First-principles data

LaYRh$_4$Ge$_4$ (P4/mmm, no. 123)
functional: DFT (r2SCAN)
La 5d PDOS per atom integrated over occupied states: 2.1
centre of gravity of the occupied La 5d states with respect to the Fermi energy: -2.95 eV
La 4f PDOS per atom integrated over occupied states: 0.2
centre of gravity of the occupied La 4f states with respect to the Fermi energy: -2.14 eV
Y 4d PDOS per atom integrated over occupied states: 2.0
centre of gravity of the occupied Y 4d states with respect to the Fermi energy: -2.79 eV

Hf$_7$Co$_2$Sn$_2$ (Imm2, no. 44)
functional: DFT (r2SCAN)
Sn 5p PDOS per atom integrated over occupied states: 3.0
centre of gravity of the occupied Sn 5p states with respect to the Fermi energy: -2.77 eV